DFT results

Compound; Space group; Case; Functional; Remark; Result; measured
CrFeO3; #148; neutral Cr antisite on the Fe site, supercell size: 40 atoms; PBE; -; "average outward breathing displacement of the defect's nearest neighbours -0.045 Å; largest displacement of a host atom 0.067 Å"; -
W2S3Se; #8; two-dimensional structure, 2 monolayers; PBEsol; -; calculated band-gap energy 1.14 eV; -
Ge2STe; #8; neutral Te self-interstitial, supercell size: 36 atoms; HSE06; -; calculated electronic gap between occupied and empty levels 0.159 eV; -
rammelsbergite (NiAs2); -; (001)-oriented surface, t_film = 5.4 Å; PBEsol; -; average DOS within approximately ±0.2 eV of the Fermi level 0.545 states/eV per atom; -
RhCuAl6; P4/mmm; Sn substituting for Al (next to 9 Al and 4 Rh), 1 in 24; r²SCAN; doubtful; average DOS within approximately ±0.4 eV of the Fermi level 0.391 states/eV per atom; -
TiW2NiGe8; Pm; -; PBEsol; -; average DOS within approximately ±0.4 eV of the Fermi level 0.336 states/eV per atom; -
Ag(10-11) slab; #166; t_film = 9.8 Å; EAM (force field); -; surface energy 0.65 J/m^2; Ag (Fm-3m): mean surface energy = 1.14 J/m²
HfTe2; P63mc; -; LDA; -; calculated band-gap energy 0.00 eV; -
rhombohedral MoS2; -; two-dimensional structure, 1 ML; PBE+D3(BJ); -; average electron effective mass 0.47 mₑ; -
β-AuSe; #12; -; PBE+D3; -; average DOS within approximately ±0.4 eV of the Fermi level 0.187 states/eV per atom; -
Mg4Se3Te(010) slab; #8; t_film = 4.3 Å; LDA; -; VBM depth below vacuum 6.42 eV; -
ThCr2Si2-type BaRu2As2; -; Si substituting for As, doped with 10% silicon; PBEsol; -; "lattice parameter along the a axis 4.161 Å; unit cell dimension c 11.87 Å; average distance from the dopant site to its 4 nearest neighbors 2.335 Å; ΔV/V (per-atom volumes) -0.697 %"; -
FeB-type HfSi(100) slab; -; t_film = 10.2 Å; PBEsol; -; "mean nearest-neighbour distance 2.540 Å; film thickness (nucleus to nucleus) 8.629 Å; shortest nearest-neighbor distance 2.420 Å"; -
Zn2Ti3O8; R-3m; -; HSE06; -; calculated band-gap energy 3.51 eV; -
PdTiMoS6; #8; Se substituting for S (site 4 of 6), 1 out of 18; PBE+D3(BJ); -; average DOS within approximately ±0.4 eV of the Fermi level 0.241 states/eV per atom; -
Mn2FeCo2Ni7; #6; -; r²SCAN; -; "average DOS within approximately ±0.4 eV of the Fermi level 0.590 states/eV per atom; spin polarization P close to the Fermi level -44.76 %; max. atomic spin moment m_s 3.519 μ_B; ΔE_mix vs. P2/m Mn3Co2Ni7 and P2/m Fe3Co2Ni7 2.227 meV/atom"; -
Ag2Se; P212121; Hg substituting for Ag (10-fold site), 1 in 16; r²SCAN; -; "lattice parameter along the a axis 4.481 Å; b 7.123 Å; unit cell dimension c 7.694 Å; average distance from the dopant site to its 10 nearest neighbors 3.089 Å; ΔV/V (per-atom volumes) 1.731 %"; -
YScAlN3; #156; neutral Al vacancy, 24-atom simulation cell, with respect to the elemental phases; MACE-MPA-0+D3(BJ) (machine-learned potential); -; defect formation enthalpy ΔH_f 7.19 eV; -
InAlSb2(11-20) slab; #160; t_film = 6.8 Å; LDA; doubtful: it includes the strain energy of another functional's geometry; surface energy 0.64 J/m^2; -
SnCuPF; P4/mmm; Ag substituting for Cu, 12.5% Ag; AM05; -; average DOS within approximately ±0.4 eV of the Fermi level 0.152 states/eV per atom; -
TaSe2; #194; two-dimensional structure, 1 ML; PBE+D3(BJ); -; energy of cleavage 0.55 J/m^2; -
MgZnO2; Pmc21; (010) surface, 5.6 Å film; r²SCAN; doubtful: it includes the strain energy of another functional's geometry; surface energy 1.35 J/m^2; -
WMoGeSi3; #38; -; SCAN; -; average DOS within approximately ±0.2 eV of the Fermi level 0.072 states/eV per atom; -
Au; -; -; PBEsol; -; "lattice parameter along the a axis 4.104 Å; ρ_calc 18.92 g/cm³; mean nearest-neighbour distance 2.902 Å; shortest nearest-neighbor distance 2.902 Å"; a = 4.079 Å (fcc, 298 K, X-ray diffraction), density = 19.3 g/cm³ (native gold)